First-principles data

compound, system, method, remark, log10 of the equilibrium constant at 25 °C
the aqueous equilibrium [Ge(OH)5]⁻ + C3H6O3 ⇌ [Ge(C3H4O3)(OH)3]⁻ + 2 H2O, "ligand, in any protonation state: L-lactate", r²SCAN-D4/SMD//B3LYP-D4 with 12 explicit outer waters, "not checked against measurements, and ωB97M-V/SMD's mean absolute error on binding constants is 2.5 log units", 8.3
reaction of [Ge(C6H4O2)(OH)4]²⁻ with C6H6O2 in water to give [Ge(C6H4O2)2(OH)2]²⁻ plus 2 H2O, "ligand, in any protonation state: catecholate", ωB97M-V/C-PCM//B3LYP-D4 with no outer waters, "not checked against measurements, and ωB97M-V/SMD's mean absolute error on binding constants is 9.3 log units", 12.6
[Zr(H2PO4)(OH)(H2O)6]²⁺ + H3PO4 ⇌ [Zr(H2PO4)2(H2O)6]²⁺ + H2O in water, "ligand, in any protonation state: phosphate", ωB97M-V/C-PCM//B3LYP-D4 with no outer waters, "not checked against measurements, and ωB97M-V/SMD's mean absolute error on binding constants is 9.3 log units", 10.2